{"formula": "cubic B6Ca", "sg": "#221", "case": "(110)-oriented surface, 14.7 Å thin film", "xc": "DFT (r2SCAN)", "surface energy [J/m2]": 3.14}
{"formula": "tetragonal AlGaLa2O6", "sg": "#87", "case": "(100)-oriented surface, 10.8 Å thin film", "xc": "DFT (PBEsol)", "surface energy [J/m2]": 1.22}
{"formula": "trigonal F6TiTl2", "sg": "#164", "case": "(11-20)-oriented surface, 5.9 Å thin film", "xc": "DFT (r2SCAN)", "remark": "doubtful: it includes the strain energy of another functional's geometry", "surface energy [J/m2]": 0.22}
{"formula": "orthorhombic NO2SrTa", "sg": "#26", "case": "(010)-oriented surface, 17.2 Å thin film", "xc": "DFT (PBEsol)", "surface energy [J/m2]": 1.84}